1. GaAl4Sb5 (Imm2), -2.25% biaxial strain in the (010) plane: GGA-PBEsol strain energy E_s 10.24 meV/atom, mean biaxial stress (tension positive) -2.504 GPa
2. orthorhombic TaTi₃Si₂Ge₂ (No. 47), +3% strain applied along the [010] axis: MACE-MPA-0 (machine-learned potential) strain energy E_s 6.143 meV/atom, uniaxial stress σ (positive in tension) 4.348 GPa